DFT results

DFT (PBEsol) predicts that monoclinic Sc$_2$In$_4$O$_9$ (Cm, No. 8) has an average bond length from In to its 6 closest atoms of 2.199 angstrom and an average bond length from Sc to its 6 closest atoms of 2.186 angstrom.

DFT (PBEsol) gives monoclinic In$_2$GeSiO$_7$ (Cm, No. 8) an average bond length from In to its 6 closest atoms of 2.176 angstrom.

DFT (PBE) gives monoclinic ordered Sc$_{0.5}$In$_{0.5}$N (C2, No. 5) an average bond length from In to its 6 closest atoms of 2.339 angstrom.

DFT-LDA predicts that orthorhombic YInSc$_4$N$_6$ (Cmmm, No. 65) has an average bond length from In to its 6 closest atoms of 2.298 angstrom.

DFT (PBEsol) gives orthorhombic YIn$_3$As$_2$Br$_6$ (Fmmm, No. 69) an average bond length from In to its 6 closest atoms of 2.810 angstrom.

r2SCAN meta-GGA predicts that Sc3InO6 (Pc) has an average bond length from In to its 6 closest atoms of 2.205 angstrom and an average bond length from Sc to its 6 closest atoms of 2.140 angstrom.

r2SCAN meta-GGA gives monoclinic ScIn$_2$Al$_3$Mg$_3$O$_{12}$ (Cm, No. 8) an average bond length from In to its 6 closest atoms of 2.188 angstrom and an average bond length from Sc to its 6 closest atoms of 2.142 angstrom.

DFT-LDA predicts that Sc8AlInN10 (P2/m) has an average bond length from In to its 6 closest atoms of 2.246 angstrom and an average bond length from Al to its 6 closest atoms of 2.131 angstrom.